Al1 As2 B2 P1 in Imm2, orthorhombic, +3.6% strain along the [010] axis, no transverse cell relaxation by HSEsol => theoretical band gap 1.21 eV